- LuO4Ta in P2/c, no. 13, +2.4% uniaxial strain along [010]: DD-RSH-CAM calculated smallest direct gap 7.422 eV
- Mg2P3SbSi2 in C2, no. 5, on the lattice of Mg2Si2P3As: QSGW calculated smallest direct gap 1.615 eV